Calculated properties

Compound, Space group, Case, Theory, Remark, Result, expt.
Ta₂O₅, Cmmm, uniaxial strain ∥ [010]: -1.5%, DFT-PBEsol, -, harmonic average of the effective mass of holes over crystal directions 2.148 mₑ; energy relative to the unstrained structure 2.814 meV/atom; tension-positive uniaxial stress -4.216 GPa, -
Pb₂NaO₆I, Fm3̄m, -, optB88-vdW, -, me* 0.85 mₑ, -
Ga5AlAs6, R3, +2.4% biaxial strain in the (0001) plane, DFT-PBEsol, -, energy relative to the unstrained structure 12.74 meV/atom; ⟨σ∥⟩ (tension positive) 3.588 GPa, -
Fe₂NF, R3̄m, -, DFT-PBEsol, -, volume per atom 10.3 Å3/atom, -
ZrTiSi2, Pmc21, +0.5% uniaxial strain along [001], DFT-PBEsol, -, volume per atom 16.1 Å3/atom, -
cubic TiCaO₃, Pm3̄m, at p = 1.5 GPa, DFT-PBE, -, calculated band gap 1.94 eV, TiCaO3 (perovskite) at ambient pressure: band gap 3.5 eV (approximate value)
NaLaZr2O6, Amm2, -, DFT-PBE, doubtful: it includes the strain energy of another functional's geometry, ΔHf -3.16 eV per atom, -
WMoTe4, C2/m, -1.6% uniaxial strain along [001], rev-vdW-DF2, -, energy relative to the unstrained structure 2.609 meV/atom; tension-positive uniaxial stress -2.035 GPa, -
CrCoS₂I₂, -, sheet, DFT-PBEsol, -, net magnetic moment μ 0.49 μ_B/atom, -
ordered Ga₀.₅Al₀.₅P₀.₅Sb₀.₅, R3m, -, DFT-PBEsol, -, volume per atom 24.4 Å3/atom, -
Sc₄YN₅, I4/m, -, DFT-PBEsol, -, volume per atom 11.8 Å3/atom, -
ordered CdS₀.₅Se₀.₅, P4/mmm, at p = 8 GPa, DFT (LDA), -, volume per atom 18.9 Å3/atom, -